According to r²SCAN+D3(BJ), neutral krypton at an interstitial site in trigonal Sn3GeS4Se4 (P-3m1, No. 164) (36-atom cell, from the pure elements) has an E_form of 1.71 eV.
At the GGA-PBEsol level, rhombohedral ZnScInO4 (R3m, No. 160) shows a unit-cell parameter a of 3.395 Å and a lattice parameter c of 26.38 Å.
At the GGA-PBE level, a (100)-oriented orthorhombic NiCoGe2 surface (Pmn2_1, No. 31) (6.8 Å film) shows a DOS near EF (about ±0.4 eV) of 0.733 states/eV per atom.
At the GGA-PBEsol level, a (101)-oriented slab of Mn2BaP2 (about 11 Å thick, with As for the outermost P) shows a magnetic moment of 0.73 μB per atom.